With HSE06, on the structure from r2SCAN+U, we obtain for Ta2V4O9 (space group P321) an electronic permittivity of 6.07.
With HSE06, on the structure from r2SCAN, we obtain for RuTiYO6 (space group No. 149) an electronic permittivity of 5.39.
Calculations on Ti3Mg2O8 (space group No. 31) with r2SCANh yield an electronic permittivity of 4.27, a lowest optical vibration at Γ of 85 cm⁻¹ and a highest vibration at Γ, with the longitudinal shift of 799 cm⁻¹.
Calculations on hafnium(IV) oxide (space group No. 12) with r2SCAN meta-GGA yield an electronic permittivity of 4.18, a lowest optical vibration at Γ of 67 cm⁻¹ and a highest vibration at Γ, with the longitudinal shift of 794 cm⁻¹. In the lab, HfO2 (phase not stated) shows an electronic permittivity of 4 (from refractive index squared).
With r2SCAN meta-GGA, we obtain for TiZrZn2N4 (space group No. 26) an electronic permittivity of 6.94, a lowest optical vibration at Γ of 107 cm⁻¹, a highest vibration at Γ, with the longitudinal shift of 792 cm⁻¹ and a mean frequency of the polar vibrations of 405 cm⁻¹.
Calculations on Sm4Si2O7Se3 (space group No. 141) with r2SCANh yield an electronic permittivity of 5.04, a lowest optical vibration at Γ of 27 cm⁻¹ and a highest vibration at Γ, with the longitudinal shift of 1034 cm⁻¹.
With r2SCAN+U, we obtain for VAlCa2O6 (space group No. 14) an electronic permittivity of 5.57, a lowest optical vibration of 121 cm⁻¹, a highest vibration at Γ, with the longitudinal shift of 828 cm⁻¹, a largest principal refractive index of 2.37 and a largest principal Born charge of V of 7.02 e.
Calculations on caesium aluminate (space group No. 139) with r2SCAN0 yield an electronic permittivity of 2.73, a lowest optical vibration at Γ of 59 cm⁻¹ and a highest vibration at Γ, with the longitudinal shift of 914 cm⁻¹.